Computed values

Within r2SCAN, Ni₆Ca₃Sb₄As₂ (space group Immm, #71) is found to have a modulus of rigidity of 31 GPa and a Young's modulus of 84 GPa.